Computed values

When tetragonal Al2CaSe4 [I-42m] is calculated with r²SCAN, the CBM effective mass is 0.25 m_0.

When YPdAs [F-43m] is calculated with r²SCAN (remark: doubtful), the CBM effective mass is 0.08 m_0.